* thallium nickel gold oxide TlNiAu2O6 (space group C2/c, monoclinic): hybrid DFT (HSE06) computed least direct gap 1.86 eV, computed band gap with spin-orbit coupling 1.56 eV
* yttrium bismuth sulfide YBiS3 (space group P21/m, monoclinic): r2SCAN+rVV10 gap slope with pressure -134 meV/GPa, computed gap slope with log volume 3.75 eV, computed least direct gap slope with log volume 6.05 eV, hydrostatic bulk modulus 27.9 GPa
* Ni-Au-Zn compound NiAuZn4 (space group C2/m, monoclinic): DFT (r2SCAN) unscreened plasma energy of free electrons 7.46 eV, least unscreened plasma energy over polarisations 6.96 eV, lowest plasmon 12.30 eV, plasmonic quality −ε1/ε2 at 633 nm 0.24, sunlight absorbed by an opaque piece 29 %, daylight through a 10 nm film 22 %
* Ti3VC4 (space group I4/mmm): DFT (r2SCAN) energy of formation -0.9 eV/atom
* Ag2MnCr2S6 (space group C2/m): DFT (r2SCAN) largest spin moment within a sphere 3.11 μB
* PdPt2AuO6 (space group Cmmm): DFT (r2SCAN) net moment 0.0 μB/atom
* AsSn5Te4 (space group I4, tetragonal): r2SCAN+rVV10 colour CIELAB (L*) 88, colour CIELAB (a*) 3, colour CIELAB (b*) 3, colour CIELAB (C*) 4
* Ti-Pd-Cu compound Ti3Pd4Cu2 (space group C2/c, monoclinic): DFT (r2SCAN) volume 14 Å³/atom
* Ca-Au-Ga compound Ca5Au2Ga2 (space group Cmce, orthorhombic): DFT (r2SCAN) mean Bader basin volume (Ca) 15.7 Å³, mean Bader basin volume (Au) 43.6 Å³, mean Bader basin volume (Ga) 38.9 Å³
* Ni-Rh-Al compound NiRh2Al3 (space group P4/mmm, tetragonal): DFT (r2SCAN) field gradient Vzz (Ni) 0.77 ×10²¹ V/m², field gradient's asymmetry (Ni) 0.00, quadrupole coupling size (Ni) 3.03 MHz, highest NQR line (Ni) 1.52 MHz, field gradient Vzz (Rh) 1.32 ×10²¹ V/m², field gradient's asymmetry (Rh) 0.00
* gadolinium scandium oxide Gd3ScO6 (space group R-3, rhombohedral): DFT (r2SCAN) gap slope with pressure 22.2 meV/GPa, computed gap slope with log volume -3.32 eV, computed least direct gap slope with log volume -3.68 eV, log moment slope with log volume 0.02, hydrostatic bulk modulus 149 GPa
* Yb-Hg-Pb compound YbHgPb (space group P63/mmc, hexagonal): DFT (r2SCAN) plasma frequency 5.02 eV, rms Fermi velocity 5.98 ×10⁵ m/s, resistivity times mean free path 12.6 ×10⁻¹⁶ Ω m², lowest plasma frequency 5.00 eV, highest plasma frequency 5.02 eV, resistivity times mean free path along best axis 11.3 ×10⁻¹⁶ Ω m²
* barium aluminum niobium oxide BaAlNbO5 (space group C2/c, monoclinic): DFT (r2SCAN) (remark: elastically unstable) elastic constant (C11) 208 GPa, elastic constant (C12) 70.8 GPa, elastic constant (C13) 87.5 GPa, elastic constant (C22) 280 GPa, elastic constant (C23) 90.4 GPa, elastic constant (C33) 239 GPa
* Ag4F2S (space group P2/m, monoclinic): DFT (r2SCAN) nearest neighbours (Ag–F) 2.31 Å, nearest neighbours (Ag–S) 2.49 Å
* Sr-Ni-Pt-In compound Sr2NiPtIn4 (space group Amm2, orthorhombic): DFT (r2SCAN) width of hyperbolic range 0.00 eV, mean interband ε2 from 800 to 2500 nm 31
* strontium lead molybdenum oxide SrPbMo2O8 (space group I-4m2, tetragonal): DFT (r2SCAN) volume 17 Å³/atom
* Br2CY2 (space group R-3m, rhombohedral): r2SCAN+rVV10 elastic constant (C11) 135 GPa, elastic constant (C12) 34.6 GPa, elastic constant (C13) 11.0 GPa, elastic constant (C33) 44.0 GPa, elastic constant (C44) 10.2 GPa, elastic constant (C14) -3.0 GPa
* Ho3Ni6Al2 (space group Im-3m): DFT (r2SCAN) unscreened plasma energy of free electrons 2.35 eV, lowest plasmon 14.08 eV, plasmonic quality −ε1/ε2 at 633 nm 0.38, sunlight absorbed by an opaque piece 39 %, daylight through a 10 nm film 21 %, mean interband ε2 from 800 to 2500 nm 45
* lutetium tantalum oxide Lu3TaO7 (space group P-1, triclinic): DFT (r2SCAN) gap slope with pressure -14.4 meV/GPa, computed gap slope with log volume 2.44 eV, computed least direct gap slope with log volume 2.32 eV, hydrostatic bulk modulus 170 GPa
* Br2O15S4 (space group P1, triclinic): r2SCAN+rVV10 mean Bader charge (S) 3.90 e, mean Bader charge (Br) 1.32 e, mean Bader charge (O) -1.22 e
* Y-Zn-Ga compound YZnGa5 (space group P4/mmm, tetragonal): DFT (r2SCAN) reflectance (450 nm) 71 %, reflectance (550 nm) 73 %, reflectance (633 nm) 77 %, reflectance (650 nm) 78 %
* Ba-In-Bi compound Ba2InBi2 (space group P4/mbm, tetragonal): r2SCAN+rVV10 resistivity times mean free path along worst axis 63.0 ×10⁻¹⁶ Ω m²
* Fr-K-Na-Bi compound FrKNaBi (space group P-3m1, trigonal): r2SCAN+rVV10 shifted to the HSE06 gap computed onset above band gap 0.22 eV, onset of direct absorption at 10 per μm 1.67 eV, direct absorption at 589 nm 23 per μm, efficiency of an ideal solar cell 0.5 μm thick by direct absorption 6.2 %
* C20H24CuN18O8 (space group P-1, triclinic): r2SCAN+rVV10 site moments (Cu) 0.70 μB
* sodium platinum boride NaPt3B (space group P6/mmm, hexagonal): DFT (r2SCAN) (remark: metallic, and in good metals electrons carry most of the heat) electronic thermal conductivity by Wiedemann Franz at 300 K 92 W/(m K), bulk over shear modulus 4.16, longitudinal sound speed 4.06 km/s, transverse sound speed 1.73 km/s, mean sound speed 1.96 km/s, Debye temperature 237 K, minimum lattice thermal conductivity 0.69 W/(m K)
* As2GdMn2O2Pu (space group P4mm, tetragonal): DFT (r2SCAN) energy of formation -2.0 eV/atom
* Sc3ZrRh (space group C2/m): DFT (r2SCAN) mean Bader basin volume (Sc) 14.2 Å³, mean Bader basin volume (Zr) 32.2 Å³, mean Bader basin volume (Rh) 30.0 Å³
* europium ruthenium boride EuRuB4 (space group Pbam, orthorhombic): DFT (r2SCAN) shear modulus 179 GPa, Young's modulus 416 GPa, Poisson ratio 0.16, density 7.85 g/cm³, hydrostatic bulk modulus 206 GPa, universal anisotropy index 0.04
* Ca-La-Sn compound Ca2La3Sn4 (space group P21/c, monoclinic): DFT (r2SCAN) states at the Fermi level 0.52 per eV per atom
* Rh-Pt-Zn compound RhPt5Zn4 (space group P4/mmm, tetragonal): DFT (r2SCAN) electrons per atom (filled shells, Rh 4d) 8.2, band centre from the Fermi level (filled shells, Rh 4d) -2.73 eV, electrons per atom (filled shells, Pt 5d) 9.2, band centre from the Fermi level (filled shells, Pt 5d) -3.42 eV, electrons per atom (filled shells, Zn 3d) 10, band centre from the Fermi level (filled shells, Zn 3d) -7.40 eV
* tungsten iron silicide WFeSi (space group F-43m, cubic): DFT (r2SCAN) shear modulus 136 GPa, Young's modulus 347 GPa, Poisson ratio 0.27, density 10.6 g/cm³, hydrostatic bulk modulus 251 GPa, universal anisotropy index 0.01
* thallium lead aluminum fluoride TlPbAlF6 (space group Imma, orthorhombic): DFT (r2SCAN) field gradient Vzz (Tl) -8.93 ×10²¹ V/m², field gradient's asymmetry (Tl) 0.30, field gradient Vzz (Pb) -17.5 ×10²¹ V/m², field gradient's asymmetry (Pb) 0.96, field gradient Vzz (Al) 2.55 ×10²¹ V/m², field gradient's asymmetry (Al) 0.02